Simulation summary

[DD-r2SCANH] Zn2STe (R3m, no. 160), Sb_S defect (site 1 of 2), substitution level 1/8: calculated gap between filled and empty levels = 0.000 eV
[DFT (PBEsol)] Fe4OF7 (Imm2), Os substituting for Fe (site 1 of 3), 1 in 12 (remark: doubtful: the moment doesn't fit the electron count, so bands are partly filled on this k-mesh): calculated gap between filled and empty levels = 0.000 eV
[DD-r2SCANH] RbCl2 (I4/mmm), S substituting for Cl (6-fold site), 1 in 20: calculated gap between filled and empty levels = 3.094 eV, net spin moment of the cell = 1 μB, largest spin moment on one atom = 0.432 μB
[DFT (PBEsol)] stannite-type copper zinc tin sulphide, Be_Zn defect, substitution level 1/4: calculated gap between filled and empty levels = 0.000 eV
[DFT (r2SCAN)] MgAl2O4 (magnesium aluminium oxide) (I4_1/amd, no. 141), Se_Al defect, substitution level 1/8: calculated gap between filled and empty levels = 1.133 eV
[DFT (r2SCAN)] In4As3Sb (Pmm2, no. 25): calculated gap between filled and empty levels = 0.000 eV
[hybrid DFT (HSE06)] Ge5Si (C2, no. 5), V_Ge^{0} defect (site 2 of 6), supercell size: 48 atoms: calculated gap between filled and empty levels = 0.197 eV
[HSE06+D3(BJ)] WSSe (Pnma, no. 62), V_W^{0} defect, supercell size: 24 atoms (remark: doubtful: the k-mesh, or the interpolation on it, may be too coarse): calculated gap between filled and empty levels = 0.000 eV
[DFT (PBEsol)] CaSb (R3m, no. 160): calculated gap between filled and empty levels = 0.000 eV
[ωB97X] Cs2ScCl5 (P4/mmm, no. 123), Hf_Sc defect, substitution level 1/4: calculated gap between filled and empty levels = 5.224 eV, net spin moment of the cell = 1 μB, largest spin moment on one atom = 0.690 μB
[DFT (LDA)] stannite Cu2HgSnS4, Ge_Cu defect, substitution level 1/8: calculated gap between filled and empty levels = 0.000 eV
[hybrid DFT (HSE06)] Y2SSe2 (Cmcm, no. 63), V_Y^{0} defect (6-fold site), supercell size: 30 atoms: calculated gap between filled and empty levels = 0.000 eV
[DFT (LDA)] InGaAlSb3 (P3m1, no. 156), Hg_In defect (site 1 of 2), substitution level 1/6: calculated gap between filled and empty levels = 0.000 eV
[r2SCAN+rVV10] pilsenite (Bi4Te3) (R-3m), Pb substituting for Bi (6-fold site), 1 in 16: calculated gap between filled and empty levels = 0.000 eV
[vdW-DF3-opt1] In5Al2PAs6 (Imm2, no. 44): calculated gap between filled and empty levels = 0.179 eV
[DFT (PBEsol)] Mo3InS3 (P63/m), neutral Mo-on-In antisite, 28-atom cell: calculated gap between filled and empty levels = 0.110 eV
[DFT (r2SCAN)] NaAgTl2F6 (R3), Cd substituting for Tl (6-fold site), 1 in 6: calculated gap between filled and empty levels = 0.391 eV
[hybrid DFT (HSE06)] LiVF6 (C2/m, no. 12), O_F defect (site 2 of 2), 2.78% O substitution: calculated gap between filled and empty levels = 3.237 eV, net spin moment of the cell = 1 μB, largest spin moment on one atom = 0.881 μB
[MS0] Ba2RuAlO6 (R-3m, no. 166), V_O^{0} defect (site 2 of 2), supercell size: 40 atoms (remark: not the ground state): calculated gap between filled and empty levels = 0.000 eV
[rVV10] BiSb5SeTe8 (P1, no. 1), V_Te^{0} defect (site 3 of 8), supercell size: 30 atoms: calculated gap between filled and empty levels = 0.190 eV
[DD-RSH-CAM] Cs5Nb2S4Br9 (Immm, no. 71), H_i^{0} defect, supercell size: 40 atoms: calculated gap between filled and empty levels = 2.582 eV, net spin moment of the cell = 1 μB, largest spin moment on one atom = 0.544 μB
[hybrid DFT (HSE06)] Mn2CoAl (F-43m), Zn substituting for Al, 25% Zn (remark: doubtful: the moment doesn't fit the electron count, so bands are partly filled on this k-mesh): calculated gap between filled and empty levels = 0.000 eV, net spin moment of the cell = 33.37 μB, largest spin moment on one atom = 3.781 μB
[hybrid DFT (HSE06)] In2Ga4AsSb5 (P3m1, no. 156): calculated gap between filled and empty levels = 0.145 eV
[DFT (r2SCAN)] Ag2CdSnSe4 (I-42m, no. 121): calculated gap between filled and empty levels = 0.170 eV
[DFT (LDA)] Ga5AlAs3Sb3 (Pm, no. 6), Al_Ga^{0} defect (site 5 of 5), supercell size: 24 atoms: calculated gap between filled and empty levels = 0.000 eV
[DD-r2SCANH] FrAuSe (Cmcm, no. 63), Hg_Au defect, 12.5% Hg substitution: calculated gap between filled and empty levels = 1.815 eV, net spin moment of the cell = 1 μB, largest spin moment on one atom = 0.225 μB
[hybrid DFT (HSE06)] Pb4Sn2S3Se3 (Pmm2, no. 25), Bi_Sn defect (next to 4 S and 2 Se), substitution level 1/4: calculated gap between filled and empty levels = 0.000 eV
[DFT (PBEsol)] Ga2Al4AsSb5 (C2), neutral Sb-on-Al antisite (next to 4 Sb), 36-atom cell: calculated gap between filled and empty levels = 0.000 eV
[HSEsol] Sr2SnO4 (P4_2/ncm, tetragonal), Re-on-Sn substitution, 1 out of 4: calculated gap between filled and empty levels = 2.290 eV, net spin moment of the cell = 3 μB, largest spin moment on one atom = 1.677 μB
[DFT (LDA)] W2MoSe2Te4 (P-6m2, no. 187), Nb_Mo defect, substitution level 1/4: calculated gap between filled and empty levels = 0.000 eV
[r2SCAN0] Y3NiAlS7 (P63), Cl substituting for S (site 3 of 3), 1 in 14: calculated gap between filled and empty levels = 2.515 eV, net spin moment of the cell = 3 μB, largest spin moment on one atom = 1.562 μB
[MN12-SX] CrAl (Pnma, no. 62), V_Cr^{0} defect (next to 10 Al and 4 Cr), supercell size: 32 atoms (remark: doubtful): calculated gap between filled and empty levels = 0.000 eV, net spin moment of the cell = 2 μB, largest spin moment on one atom = 3.221 μB